DFT results

DFT (PBEsol) gives amorphous ScSi (melt-quenched) (remark: a learned potential made the glass) a typical spacing between each scandium atom and the closest other scandium atom of 3.13 Å, a typical d(Sc–nearest Si) of 2.67 Å and a typical spacing between each silicon atom and the closest other silicon atom of 2.41 Å.